We ran rev-vdW-DF2 on a 4-atom Re cluster on β-Si3N4(10-10) with 4.5 NH2 and 4.5 NH per nm² (lowest-energy isomer identified, without surface reaction) (remark: the same calculation in r2SCAN+rVV10 missed its lab check; may include a change of the surface itself; rests on an intact structure that is metastable against reacting with the surface; the program warned about an electronic state) and found that its detachment energy of one atom to an isolated adatom is 5.97 eV.